Simulation summary

r2SCAN+rVV10 on rev-vdW-DF2 geometries gives an ordered monolayer of the thiol C2H6S (R-SH → RS* + ½ H2, R = ethyl) on (0001) face of bare ruthenium (5.29 molecules per nm², 1 per cell) (remark: not checked against measurements) a reaction energy per molecule relative to the uncoated surface and gas-phase molecules (negative = favorable) of -2.41 eV and a substrate work function before coating of 5.16 eV.
BEEF-vdW on rev-vdW-DF2 geometries gives an ordered monolayer of the thiol C10H5F17S (R-SH → RS* + H*, R = 1H,1H,2H,2H-perfluorodecyl, H* on a surface anion) on α-Al2O3 (surface orientation (0001), no adsorbates) (2.04 molecules per nm², 2 per cell) (remark: not checked against measurements; a surface atom has sunk, which raises the work function, and another form may be as low) a reaction energy per molecule relative to the uncoated surface and gas-phase molecules (negative = favorable) of -2.40 eV.
optB88-vdW on rev-vdW-DF2 geometries gives an ordered monolayer of the sulfonic acid C8H18O3S (R-SO3H → RSO3* + H*, R = octyl, H* on a surface anion) on bare (-111)-oriented monoclinic HfO2 surface (4.58 molecules per nm², 2 per cell) (remark: not checked against measurements) a reaction energy per molecule relative to the uncoated surface and gas-phase molecules (negative = favorable) of -3.26 eV.
rev-vdW-DF2 predicts that an ordered monolayer of the alcohol C8H18O (R-OH → RO* + ½ H2, R = octyl) on (110) face of bare tungsten (4.72 molecules per nm², 1 per cell) (remark: not checked against measurements) has a reaction energy per molecule relative to the uncoated surface and gas-phase molecules (negative = favorable) of -2.13 eV, a SAM formation energy per area vs the unfunctionalized surface and gas-phase precursor (favorable when negative) of -10.0 eV/nm² and a substrate work function before coating of 5.09 eV.
rev-vdW-DF2 predicts that an ordered monolayer of the alcohol C8H18O (R-OH → RO* + ½ H2, R = octyl) on bare Cu(111) (5.21 molecules per nm², 2 per cell) (remark: not checked against measurements) has a reaction energy per molecule relative to the uncoated surface and gas-phase molecules (negative = favorable) of -0.74 eV, a SAM formation energy per area vs the unfunctionalized surface and gas-phase precursor (favorable when negative) of -3.9 eV/nm² and a substrate work function before coating of 5.07 eV.